{"compound": "cubic scandia", "system": "substitutional cobalt on the scandium site, substitutional 8a site bonded to 6 O, mean bond length at the site 2.12 Å, atoms exchanged with the pure elemental phases", "method": "rev-vdW-DF2 with HSE06 band edges", "remark": "not checked against measurements", "formation energy (EF = Eg/2) [eV]": 7.21, "equilibrium charge state for a mid-gap Fermi level [e]": 0.00}
{"compound": "glassy MgSiO3", "system": "one Ar atom, lowest-energy solute site in one amorphous cell, centred 2.3 Å from the nearest atom of the solute-free host, minimum solute–host separation r(Ar–O) = 2.86 Å", "method": "r2SCAN+rVV10", "remark": "not checked against measurements; a learned potential made the glass; bonds of the glass change", "insertion energy (from the gas phase, negative when bound) [eV]": 0.18, "ΔZPE of dissolution [eV]": 0.02}
{"compound": "HfO2 on In3GaZn2O8 (both amorphous)", "system": "Zn atom (bonded to 1 H at 1.79 Å and 3 O at 1.90 to 1.98 Å; bonded to the added H; 1.4 Å into the amorphous In3GaZn2O8 from the interface) at an O vacancy with added 2 H (charge +2; 0.4 Å into the amorphous In3GaZn2O8 from the interface) in a stack", "method": "HSE06", "remark": "one small model of the interface", "ground-state Zn partial charge from intrinsic atomic orbitals [e]": 1.51}
{"compound": "Ru/o-Hf0.5Zr0.5O2/Ru stack in short circuit ((111)-oriented Pca2_1 film, (0001)-oriented metal)", "system": "6 cation planes thick, ordered alloy, hcp Ru strained to fit the film, abrupt single-domain model, polarization counted from cubic fluorite, with In in place of all the outermost cations and 1/2 O removed for each outermost cation at its top interface, polarized away from the top interface", "method": "RPBE on r2SCAN+rVV10 geometries", "remark": "the same calculation in HSE06 missed its lab check", "electron injection barrier at the electrode from which the polarization points away [eV]": 2.44, "electron Schottky barrier height with polarization pointing toward the interface [eV]": 1.79, "depth of the valence-band maximum below the electrode Fermi level (P away from the interface) [eV]": 1.64, "depth of the valence-band maximum below the electrode Fermi level (P toward the interface) [eV]": 2.29}
{"compound": "m-zirconium dioxide", "system": "germanium–vacancy defect pair (Ge_Zr–V_O), charge -1, spin 1/2, on the O site with 3 Zr at a mean 2.09 Å, about C1 symmetry, nucleus: O with 1 Ge at 1.88 Å and 2 Zr at 2.05 to 2.16 Å, 1.88 Å from the atom with the most spin", "method": "r2SCAN on HSE06 geometries", "remark": "in a test radical the isotropic part was over 25% off the all-electron value", "¹⁷O Fermi contact term [MHz]": -21.0, "anisotropic ¹⁷O hyperfine coupling constant b (A∥ = a + 2b) [MHz]": -5.71}
{"compound": "H2O* → OH* + H* step on the (111) facet of Ir precovered with 1.9 hfac per nm²", "system": "1.61 nm² cell, hfac: hexafluoroacetylacetonate", "method": "rev-vdW-DF2", "remark": "this method missed its lab check on clean surfaces' barriers; the layer rearranges into a higher form than its reference, and a lower one may exist; any barrier to entering the layer is left out", "ETS relative to the gas-phase reactant [eV]": 0.18}
{"compound": "hydroxylated m-HfO2(001) (7.6 bridging OH nm⁻²)", "system": "reaction O-H* + Ta(NtBu)(NEt2)3 → O-Ta(NtBu)(NEt2)2* + HNEt2 (first ligand exchange), A = 1.06 nm² per surface cell", "method": "r2SCAN+rVV10", "remark": "this method missed its lab check on barriers; a lower path may exist; the path ends above the lowest product, and the step's own rise may be far lower", "Ea,overall incl. desorption (largest energy increase from any state to a later one) [eV]": 1.09}
{"compound": "bare NiSi (010) substrate (Pnma axes, b < a, c)", "system": "surface Ni atom (bonded to 5 Si, and to Al of the adsorbate; 0.2 Å below the adsorbate-free surface's top heavy atom) beside intact adsorbed AlMe2(OiPr), areal coverage of 0.44 per square nanometer", "method": "RPBE ΔSCF on r2SCAN+rVV10 geometries", "remark": "its lab check passed, but had no case like this; the thin slab distorts; the surface is metastable, as it has a lower form; its calibration, in a metal, may not carry over; at best metastable, as a reacted form is lower", "Ni 2p3/2 binding energy (referenced to the Fermi level, calibrated to one measured line) [eV]": 853.42}
{"compound": "amorphous InGaZnO4 surface with 6.9 OH groups per nm²", "system": "band of the Si-O stretch of O bonded to Ga and Si (mixed with the Ga-O stretch of O bonded to Ga and Si; one mode per cell) at the reacting site before the step O-H* + O-SiH2(NHtBu)* → (O)2SiH2* + tBuNH2 (earlier: SiH2(NHtBu)2 binds at O-H and loses NHtBu as tBuNH2), in-plane cell area of 1.2 nm²", "method": "PBEsol", "remark": "not checked against measurements; one small patch, and a learned potential made the glass", "absolute IR intensity A per cell (E-field perpendicular to the surface) [km/mol]": 15}
{"compound": "layered hexagonal (held flat) AlN with Zn on 8.33% of the cation sites and Hf on 8.33% of the cation sites", "system": "clamped to the wurtzite phase's (0001) plane at +2% biaxial strain, one quasi-random Al40Zn4Hf4N48 cell", "method": "r2SCAN+rVV10", "ECN of Al": 3.8, "average bond length lav of Al [Å]": 1.879, "ECN of Zn": 3.9, "average bond length lav of Zn [Å]": 1.998, "ECN of Hf": 4.5, "average bond length lav of Hf [Å]": 2.035}
{"compound": "α-cristobalite SiO2(101) with 4.9 single silanols per nm²", "system": "band of the Mo-O stretch of O bonded to Mo and Si (mixed with the Si-O stretch of O bonded to Mo and Si; one mode per cell) at the reacting site after the step O-MoCl4* + SiH4 → O-MoHCl3* + SiH3Cl (earlier: MoCl5 binds at O-H and loses Cl as HCl), 1.6 nm² cell", "method": "rev-vdW-DF2", "remark": "such values missed their lab check in r2SCAN+rVV10; the product may have lower forms", "harmonic frequency ω [cm⁻¹]": 986}
{"compound": "amorphous Ga-Zn oxide (Ga:Zn = 1:2)", "system": "Zn atom (bonded to 4 O; 2.77 Å from the defect) at interstitial H (charge +1; as a hydroxyl; nearest metals Ga at 2.4 Å, Zn at 2.5 Å, Zn at 2.6 Å, Zn at 2.8 Å and Ga at 2.9 Å)", "method": "r²SCAN", "remark": "not checked against measurements; a learned potential made the glass; includes a lasting rearrangement of the glass; without the cell's charged background, about 0.2 eV higher per unit of positive charge; with the core hole its sign may differ", "Zn 1s binding energy shift in the initial-state approximation, relative to the Zn mean in the pristine film [eV]": -0.14, "initial-state ΔBE(Zn 1s) vs. the same atom without the defect [eV]": -0.04}